Mg2LaZn4 [I4/mmm], (100) slab, film 3.5 angstroms in thickness by r2SCAN+SOC → WF 3.9 eV
perovskite Ti3AlC, zinc on the aluminum site, 1/8 substitution by LDA (remark: doubtful: it includes the strain energy of another functional's geometry) → substitution energy 0.5 eV
Mn4Fe2GeSi [P-4m2], gallium on the germanium site, 1/4 substitution by r2SCAN (remark: doubtful: the run may have ended in a false, metastable or unconverged electronic or spin state) → average DOS within approximately ±0.4 eV of the Fermi level 0.650 states/eV per atom, near-E_F spin polarization -4.77 %, total spin moment per cell 63.03 μB, largest atomic spin magnetic moment 3.405 μB
Ag2Cd4Tl2S7Cl [Cm], dopants close together by r2SCANh → calculated gap between the highest occupied and lowest unoccupied levels 0.908 eV
Na2LaSbTe3S [Pm] by PBEsol (remark: doubtful) → effective mass of electrons 0.25 m_e
Ni2ZnSnPb3 [Cm] by HSE06 → cell volume per atom 21 Å³/atom
ordered MoS1.75Te0.25 [P3m1], neutral vacancy on the sulfur sublattice (site 3 of 7), cell size N_atoms = 36 by LDA → calculated gap between the highest occupied and lowest unoccupied levels 0.000 eV
CaCu2Sb2O4Se2 [P-1] by rVV10 → average DOS within approximately ±0.4 eV of the Fermi level 0.436 states/eV per atom
SrGa2O4 [I-42d], neutral strontium self-interstitial, 28-atom supercell, elemental reference states by r2SCAN+D3(BJ) → E_f 2.4 eV
BaN3Cl [P2_1/m], neutral nitrogen antisite on the chlorine site, 30-atom supercell, elemental reference states by r2SCAN → E_f 6.7 eV
Sc2PdCu2 [I4/mmm], (101) slab, film 9.6 angstroms in thickness by r2SCAN → surface energy σ 1.9 J/m2
BaYAuTe3 [Cmcm] by PBEsol → hole eff. mass (directional harmonic avg.) 0.240 m_e, median optical excitation energy 3.368 eV
PdCu4Zn5 [P4/mmm] by HSE06 (remark: doubtful: it includes the strain energy of another functional's geometry) → enthalpy of formation -0.2 eV per atom
Y2Ge3 [Immm], (001) slab, film 12.5 angstroms in thickness by LDA → WF 2.5 eV
Hf2InC [R3m], (11-20) slab, film 4.9 angstroms in thickness by vdW-DF (remark: doubtful: it includes the strain energy of another functional's geometry) → surface energy σ 2.0 J/m2
Ti2N2S [Cmc2_1] by HSE06 → calculated energy band gap 2.2 eV
lithium niobite (LiNbO2) by GW (G₀W₀@HSE06) (remark: doubtful) → calculated maximum gap around the Fermi energy 2.656 eV
Sc4FeTe [C2/c], (010) surface, 12.1 Å film by HISS → WF 3.1 eV
RhPSe [P2_13] by AM05 → strong-absorption edge at α = 10 × 10⁴ cm⁻¹ 1.670 eV, R at 589 nm 53.16 %, n at 589 nm 5.494, k (589 nm) 2.179, n at 193 nm 1.373, k (193 nm) 2.097
TiVW [P4/nmm], (100) slab, film 7.7 angstroms in thickness by HSE06 → average DOS within approximately ±0.2 eV of the Fermi level 0.627 states/eV per atom
FeNi5 [Cmmm], (010) surface, 10.4 Å film by PBEsol → WF 4.9 eV
Au8Ge [I4/mmm], neutral germanium antisite on the gold site (next to 11 Au and 1 Ge), cell size N_atoms = 27 by LDA → average DOS within approximately ±0.4 eV of the Fermi level 0.332 states/eV per atom
MoNiAu2 [P4mm] by HSE06 → calculated energy band gap 0.0 eV
YCuP [P-6m2], (11-20) surface, 11.7 Å film by HISS (remark: doubtful) → average DOS within approximately ±0.2 eV of the Fermi level 0.452 states/eV per atom
Sn4Si9C [Cm] by PET-OMat-S (machine-learned potential) → Θ_D (elastic) 361.5 K
Sc3Ru2Au [P4/mmm] by r2SCAN → cell parameter a 3.273 Å, lattice parameter c 9.686 Å, density ρ 8.547 g cm⁻³, mean NN distance 2.779 Å, mean bond length at the Au site for 14-fold coordination 3.062 Å
Y3RuIn3Ge2 [P-62m] by r2SCAN → cell volume per atom 22 Å³/atom
Na2FeBr4 [Cmmm], tellurium on the bromine site (4-fold site), 1/16 substitution by SCAN+rVV10 → calculated maximum gap around the Fermi energy 0.601 eV, calculated gap between the highest occupied and lowest unoccupied levels 0.000 eV
ordered Mg0.8Zn0.2Rh [P4/mmm], (110) slab, film 4.3 angstroms in thickness by r2SCAN+SOC → average DOS within approximately ±0.2 eV of the Fermi level 1.371 states/eV per atom
CoTcCl6 [P-31m] by PBEsol+DMFT → largest paramagnetic-state d-shell local moment at long times 2.833 μB, max. instantaneous d moment 2.973 μB
TiRuRhZn [F-43m], (110) slab, film 10.6 angstroms in thickness by HSE06 → WF 4.5 eV
NbVF6 [Fm-3m], molybdenum on the niobium site, 1/4 substitution by r2SCAN+rVV10 (remark: not the ground state) → average DOS within approximately ±0.4 eV of the Fermi level 0.430 states/eV per atom, near-E_F spin polarization 99.99 %, total spin moment per cell 17 μB, largest atomic spin magnetic moment 2.134 μB